Computed values

C at the asymmetric 61.9° grain boundary (1 -5 5)/(-7 -1 1) (Σ17) in bcc Mo, energetically lowest configuration sampled, 1.41 solute atoms per square nanometre
functional: r2SCAN meta-GGA
shortest C-Mo distance: 2.08 Å
mean Bader charge of the C solute atoms: -1.57 e
mean Voronoi volume of the C solute atoms: 10.6 Å³